When In3GaSb2N2 (space group Pm) is calculated with BLYP (remark: doubtful: it includes the strain energy of another functional's geometry), the ΔE$_{mix}$ vs. Pm In$_{3}$GaN$_{4}$ and Pm In$_{3}$GaSb$_{4}$ is 221.1 meV/atom.